the gas-phase ion-pair formation e⁻ + Si(NMe2)2(OH) → Si(NMe2)(OH)⁺ + NMe2⁻ + e⁻ by CCSD(T)//ωB97X-D3(BJ) (remark: not checked against measurements) → thermochemical reaction threshold ΔE(0 K) 9.65 eV